Crystal, Symmetry, System, Method, Remark, Result
second intermediate in the aqueous cleavage of the Si-O bond of SiF3-OAl(OH)2(H2O) (a cluster model of a silicate of Al) by F⁻, -, "3 further explicit waters, etchant at 1 mol/L, associative path; at this point: adduct", B3LYP-D4/C-PCM, -, Si-O distance (bond to the leaving group) 1.693 Å
bulk iron, Im-3m, etch reaction Fe(s) + Hhfac(g) → Fe(hfac)(g) + 0.5 H2(g), RPBE//r2SCAN+rVV10, only r2SCAN+rVV10 has a lab check's verdict; another spin state is close in energy, overall reaction energy per atom removed 2.45 eV
niobium at the Σ5 (001) twist grain boundary in face-centered cubic rhodium, -, one solute atom per 0.72 nm², DFT (PBEsol), only its sign in r2SCAN was checked against measurements, Rice-Wang change in the work of separation per solute atom (negative if embrittling) (solute at its most stable site on either fracture surface) -0.19 eV
Mo, Im-3m, "Re on Mo's site at the 1/2⟨111⟩ 71° mixed dislocation, Burgers vector 1/2⟨111⟩, line along ⟨111⟩, glide plane (110), one defect per 8.1 Å of line", r2SCAN on PBEsol geometries, this method missed its lab check in other metals, binding energy to the dislocation (positive if they attract) 0.23 eV
O vacancy near the interface of nitrided SiO2 on Si0.75Ge0.25(110) strained to Si, -, "3.4 Å into the amorphous SiO2 from interface 1, at a site bonded to 2 Si", TASK, one site in one model; one charge is only metastable; the same calculation in HSE06 missed its lab check, transition level above valence band of Si0.75Ge0.25 (+2/+1) -0.40 eV; transition level above valence band of Si0.75Ge0.25 (+2/0) -1.23 eV; transition level above valence band of Si0.75Ge0.25 (+1/0) -2.05 eV
aqueous HCl attack on the Sn-O bond joining Sn(OH)₃ and OGa(OH)₂(H₂O) in a cluster model of an In/Ga/Zn/Sn oxide like IGZO or ITO, -, "3 further explicit waters, etchant at 1 mol/L, its parts already together, a path on which the metal first binds the new group", PBE0-D3(BJ)/SMD//B3LYP-D4, "this method missed its lab check; the metal has fewer neighbors than in many solids, so may react far more easily than its film; the metal may hold too few waters; ωB97M-V's barriers on metals are below measured ones; forms with a further bridge, which can be much lower, were left out", "log10 of the Eyring rate per bond in s⁻¹ (25 °C, 1 mol/L of preassociated etchant) 4.4"
amorphous Ga-Zn oxide (Ga:Zn = 2:1), -, "O atom (bonded to 3 Ga; 3.87 Å from the defect) at interstitial H (charge +1; as a hydroxyl; nearest metals Ga at 2.2 Å, Ga at 2.4 Å, Ga at 2.6 Å, Ga at 3.1 Å and Zn at 3.3 Å)", r2SCAN meta-GGA, "not checked against measurements; a learned potential made the glass; without the cell's charged background, about 0.2 eV higher per unit of positive charge; with the core hole its sign may differ", initial-state O 1s binding-energy shift (relative to its element's mean in the defect-free film) 0.19 eV; initial-state O 1s binding-energy shift (relative to the same atom without the defect) -0.01 eV
an intermediate of the gas-phase ligand exchange Ga(CH3)3 + Al(N(CH3)2)3 → Ga(N(CH3)2)(CH3)2 + Al(N(CH3)2)2(CH3), -, "singlet, with both the old and the new bonds", ωB97M-V//ωB97X-D3(BJ), not checked against measurements, enthalpy at 298 K relative to the separated reactants -109.1 kJ/mol
amorphous In-Ga-Zn oxide (In:Ga:Zn = 1:4:1), -, "O atom (bonded to 1 In and 2 Ga at 1.86 to 2.18 Å), defect-free, quenched sample 3", r2SCAN with semicore states, such values missed their lab check; a learned potential made the glass, quadrupole coupling C_Q of ¹⁷O 4.57 MHz
wurtzite InN, P6₃mc, Li incorporated on the In sublattice, r2SCAN meta-GGA, -, "distance from the Li atom to its nearest neighbour, N (charge +2) 1.89 Å; displacement of the Li atom from the lattice site (charge +2) 1.01 Å"
wurtzite AlN, P6₃mc, "Y-vacancy pair (Y(Al)–V(N)), charge -1, spin 1, about Cs symmetry, nucleus: Y with 4 N at 2.20 to 2.89 Å, part of the defect and with the most spin", HSE06 hybrid DFT, the ground state is unsure, net spin on the atom (in its Voronoi cell) 0.491 electrons; net s spin on the atom (in its PAW sphere) 0.008 electrons; net p spin on the atom (in its PAW sphere) 0.137 electrons; net d spin on the atom (in its PAW sphere) 0.362 electrons; net f spin on the atom (in its PAW sphere) 0.012 electrons
alpha-quartz SiO₂, -, "Tc incorporated on the Si sublattice, net spin 3 μB at charge 0 and 4 μB at charge -1", HISS, this method missed its lab check, transition level above valence band (0/-1) 5.44 eV; transition level below conduction band (0/-1) 3.54 eV
[Au(CH₃N₅)(OH)(H₂O)₂]²⁺(aq) ⇌ [Au(CH₃N₅)(OH)₂(H₂O)]⁺(aq) + H⁺(aq), -, "ligand, in any protonation state: 5-aminotetrazolate", ωB97M-V/C-PCM//B3LYP-D4 with no outer waters and a literature proton hydration energy, the same calculation in ωB97M-V/SMD missed its lab check, pKa at 25 °C -15.3
heavily doped InSb (F-43m) with 1.56% substitution of In by Sn ([Sn] = 2.3×10²⁰ cm⁻³), -, "periodic array of neutral dopants, at the undoped r2SCAN+rVV10 lattice, no spin-orbit coupling", r2SCAN meta-GGA, not checked against measurements, Fermi level above the conduction band edge (undoped host with as many electrons in rigid bands) 0.842 eV; density of states at the Fermi level (undoped host with as many electrons in rigid bands) 1.9e+21 per eV per cm³
W, Pm-3n, "Fe migration by the vacancy mechanism, on W's site, paired with a vacancy of W", PBEsol on r2SCAN geometries, the same calculation in r2SCAN missed its lab check on differences between solutes, activation energy of diffusion with equilibrium vacancies 6.56 eV; activation energy of diffusion at a fixed vacancy concentration 2.80 eV
beta-Ga₂O₃, -, "Li-Zr pair (Li(Ga)–Zr(Ga)), charge +1, spin 1, on the Ga site with 4 O at a mean 1.84 Å and the Ga site with 6 O at a mean 2.00 Å, about C1 symmetry, nucleus: Ga with 6 O at 1.92 to 2.09 Å, 2.02 Å from the atom with the most spin", DD-PBE0 on HSE06 geometries, -, quadrupole coupling eQVzz/h of ⁶⁹Ga 13.1 MHz; net spin on the atom (in its Voronoi cell) -0.006 electrons